Computed values

formula  symmetry  theory  result
Ba5As2O2  Ima2  r2SCAN + spin-orbit coupling  hole-band spin splitting 83 meV; valence-band spin-splitting constant 0.93 eV Å; spin-orbit-induced spin splitting in the conduction band 0.00 meV; conduction-band spin-splitting coefficient α 0.08 eV Å
La2Ir4GaP3  P-4m2, no. 115  r2SCAN  density of electronic states at εF 0.55 per eV per atom
Ca5Ir2Zn5  C2/m  r2SCAN  imaginary part of the interband dielectric function at 3 eV 9.5; imaginary part of the interband dielectric function at 5 eV 3.2
Rh6CuAl5  Cmmm  r2SCAN  shear modulus G 112 GPa; Young modulus 286 GPa; Poisson ratio (ν) 0.28; volumetric mass density 8.63 g/cc; B 215 GPa; elastic anisotropy index Aᵁ 0.08
Ba13In2  P-1, no. 2  r2SCAN  Ba 5d contribution to N(EF) in states per eV per Ba atom 0.68; In 5s contribution to N(EF) in states per eV per In atom 0.013; In 5p contribution to N(EF) in states per eV per In atom 0.60
C3H3KO3  P21/c  HSE06  computed band gap 4.18 eV
Ba3In2SnBi6  P-3m1  r2SCAN+rVV10  n(Ba 5p) per atom summed over filled states 6.0; Ba 5p-band center vs. EF (occupied states) -14.13 eV; n(In 5s) per atom summed over filled states 1.7; In 5s-band center vs. EF (occupied states) -4.58 eV; n(In 5p) per atom summed over filled states 1.6; n(Sn 5s) per atom summed over filled states 1.7
TiVFe2  Fm-3m  r2SCAN  Ti 3d contribution to N(EF) in states per eV per Ti atom 0.41; V 3d contribution to N(EF) in states per eV per V atom 0.53; Fe 3d contribution to N(EF) in states per eV per Fe atom 0.60
Y3Ir2Si4  C2/m  r2SCAN  mean atomic volume 18.7 Å^3/atom
GdAcV2O8  I-4m2, no. 119  r2SCAN  magnitude of ms(Gd) with SOC 6.88 μB; net spin moment with SOC 6.97 μB per formula unit
Nb2Co12As7  P-6, no. 174  r2SCAN  first-neighbor distance r(Co–As) 2.22 Å; first-neighbor distance r(Nb–As) 2.81 Å
Hf4Pd  I4/mmm, no. 139  r2SCAN  mean atomic volume 20.7 Å^3/atom
Ba2SrSnO  Imma, no. 74  r2SCAN+rVV10  ⟨V_Bader⟩(Ba) 28.4 Å3; ⟨V_Bader⟩(Sr) 21.7 Å3; ⟨V_Bader⟩(Sn) 57.6 Å3; ⟨V_Bader⟩(O) 16.6 Å3
LaIrSn5  P4/mmm, no. 123  r2SCAN  DOS(EF) (with SOC) 0.49 per eV per atom
ScHf2Ni4Si4  Immm, no. 71  r2SCAN  first-neighbor distance r(Ni–Si) 2.33 Å; first-neighbor distance r(Sc–Si) 2.71 Å; first-neighbor distance r(Hf–Si) 2.77 Å
C13H24ClNO  P-1  r2SCAN + spin-orbit coupling  hole-band spin splitting 0.00 meV; valence-band spin-splitting constant 0.00 eV Å; spin-orbit-induced spin splitting in the conduction band 0.00 meV; conduction-band spin-splitting coefficient α 0.00 eV Å
Rb2KFeF6  Fm-3m  r2SCAN+U  magnetic moment 0.50 μ_B/atom
KCu7CdO2(SeO3)2Cl9  P63/mmc  r2SCAN+U  principal EFG component Vzz at the Se site -34.6 ×10²¹ V/m²; selenium electric field gradient (EFG) asymmetry parameter 0.00
HfZrCuZn  P4mm, no. 99  r2SCAN  principal EFG component Vzz at the Zn site -1.10 ×10²¹ V/m²; zinc electric field gradient (EFG) asymmetry parameter 0.04; magnitude of the Zn quadrupole coupling constant 3.23 MHz; highest zero-field quadrupole resonance frequency of the Zn nuclei 0.969 MHz
ordered Sr0.5Ca0.5YSe2  P2/m, no. 10  r2SCAN+rVV10  maximum ρλ over the transport axes 27.2 ×10⁻¹⁶ Ω m²
Sr2IrSbN  P4/mmm  r2SCAN+rVV10  imaginary part of the interband dielectric function at 0.5 eV 23; imaginary part of the interband dielectric function at 0.75 eV 22; imaginary part of the interband dielectric function at 1 eV 10; imaginary part of the interband dielectric function at 1.25 eV 7.1; imaginary part of the interband dielectric function at 1.5 eV 6.0; imaginary part of the interband dielectric function at 2 eV 5.2
LaAu10Zn2  Fmmm, no. 69  r2SCAN  computed band gap 0.00 eV
Ba2Lu2O5  P4/mmm, no. 123  GW (G₀W₀@r2SCAN)  computed direct band gap 3.80 eV; QP renormalization factor Z_VBM 0.76; quasiparticle weight at the conduction band minimum 0.83; computed Eg (with SOC) 3.75 eV; computed direct band gap with SOC 3.80 eV
Pd14CuAs  Amm2, no. 38  r2SCAN  formation energy -0.07 eV/atom